Computed values

When chalcopyrite CuAlTe<sub>2</sub> (uniaxial [110] strain of -1.2%) is calculated with GGA-PBEsol, the strain energy is 0.886 meV atom⁻¹ and the σ (uniaxial, tension positive) is -0.849 GPa.